Calculated properties

Formula & Space group & System & Method & Remark & Result \\
\hline
In3Ga3AsN5 & Pm & - & GFN1-xTB (tight binding) & - & bulk modulus B$_0$ 70 GPa \\
Rb$_2$Sc$_2$Sb$_2$S & I4/mmm, #139 & on the lattice of Rb2Sc2Bi2S & WC & - & theoretical VBM–CBM gap 0.00 eV \\
Ti$_3$TaSe$_8$ & P-3m1, #164 & - & MS-B86bl & - & theoretical VBM–CBM gap 0.00 eV \\
Sr$_2$Ca$_2$Bi$_2$Se & I4/mmm, #139 & at 1 GPa & DFT-PBEsol & - & atomic volume 33.9 Å³/atom \\
V$_2$Ru$_3$ & I4/mmm, #139 & - & DFT-PBEsol & - & formation energy per atom -0.15 eV/atom \\
La$_3$B$_2$C$_2$N$_2$ & C2/m, #12 & +1% biaxial strain in the (100) plane & DFT-r2SCAN & - & longest La–neighbour distance in the first coordination sphere 2.902 Å; (100) out-of-plane strain -0.498 % \\
CaFe4Sb12 & Im-3 & - & WC & doubtful: the average over energy may be far from the value at the Fermi level itself, and can even change the other way & N(E) within ~0.4 eV of E$_F$ 0.701 states/eV per atom \\
CaLaPt$_2$Ni$_6$B$_2$ & P6/mmm, #191 & - & vdW-DF & - & N(E) within ~0.4 eV of E$_F$ 0.443 states/eV per atom \\
V$_6$CuCo & Pm-3, #200 & - & DFT-r2SCAN & - & atomic volume 12.6 Å³/atom \\
RbFeO$_6$I & P312, #149 & at 10 GPa & DFT-r2SCAN & - & net spin moment 0.22 μB/atom \\
VIr4Fe3 & I4/mmm & - & DFT-r2SCAN & not the ground state; doubtful & net spin moment 1.29 μB/atom \\
MnRhZn$_6$ & Fm-3m, #225 & - & DFT-r2SCAN & - & unit-cell edge length a 7.587 Å; density 8.367 g/cm^3; avg. NN distance r$_{NN}$ 2.682 Å \\
TiRh$_5$Ni$_2$ & I4/mmm, #139 & - & PET-OMat-S (machine-learned potential) & - & atomic volume 13.4 Å³/atom \\
C$_4$Cl$_3$CoO$_4$Si & R3, #146 & - & HSE06+D3 & doubtful & conduction-band effective mass 7.69 m₀ \\
Y6WS12 & R-3 & - & MACE-MPA-0 (machine-learned potential) & - & atomic volume 23.4 Å³/atom \\
GeBi$_2$S$_4$ & I-4m2, #119 & - & DFT-r2SCAN & - & formation energy per atom -0.24 eV/atom \\
KInP$_2$S$_7$ & C2, #5 & - & DFT (LDA) & - & theoretical lowest direct bandgap 1.973 eV \\
MnFeCo$_2$Ni$_6$ & P2$_1$/m, #11 & - & DFT-r2SCAN & - & atomic volume 11.0 Å³/atom \\
ThCr2Si2-type BaPd2As2 & I4/mmm & at 3 GPa & DFT-PBEsol & without LO-TO splitting & highest-frequency Γ mode without LO–TO splitting 193 cm^-1 \\
Mg2PbSnSe4 & Pmm2 & - & MACE-MPA-0 (machine-learned potential) & without LO-TO splitting & highest-frequency Γ mode without LO–TO splitting 216 cm^-1 \\
RbAuS$_2$O$_8$ & P-1, #2 & - & G0W0+BSE & - & E$_B$ of the lowest-lying direct exciton 2.616 eV; energy of the lowest optically active exciton 4.665 eV; n at 589 nm including e–h interaction 1.726 \\
Rb$_2$TlAlCl$_6$ & P4/mmm, #123 & - & PET-OMat-S (machine-learned potential) & - & c$_{11}$ 34.73 GPa; c$_{12}$ 8.10 GPa; c$_{13}$ 4.48 GPa; c$_{33}$ 32.91 GPa; c$_{44}$ -2.25 GPa \\
Pb5ZnS3Te3 & P3m1 & - & GW (G0W0@r2SCAN) & - & theoretical lowest direct bandgap 1.319 eV; median energy of optical excitations 3.068 eV \\
C$_7$H$_6$N$_2$ & P2$_1$, #4 & - & DD-RSH-CAM & - & theoretical lowest direct bandgap 6.140 eV \\
cubic perovskite KNbO$_3$ & - & +1% uniaxial strain along [001] & HSE06+BSE & - & median energy of optical excitations 5.234 eV \\
MgZn$_3$S$_2$Se$_2$ & Pmm2, #25 & on the lattice of CdZn3S2Se2 & DFT-r2SCAN & - & Debye temperature derived from elastic moduli 308.7 K \\
Cu2HPSe4 & P1 & - & TASK & - & theoretical lowest direct bandgap 1.034 eV \\
Na$_2$CeN$_2$ & P-3m1, #164 & - & PET-OMat-S (machine-learned potential) & - & formation energy per atom -0.64 eV/atom \\
ZrW$_2$TaC$_4$ & C2/m, #12 & - & vdW-DF2 & doubtful: the cell's symmetry or starting geometry may have kept it from a lower structure & formation energy per atom -0.30 eV/atom \\
In$_2$ZrBr$_6$ & P-31m, #162 & at 3 GPa & rev-vdW-DF2 & - & atomic volume 30.5 Å³/atom \\
AlB2-type BaGa$_2$ & - & - & DFT-PBEsol & - & atomic volume 27.8 Å³/atom \\
Sr2InBi5 & I4/mmm & - & PET-OMat-S (machine-learned potential) & - & formation energy per atom -0.42 eV/atom \\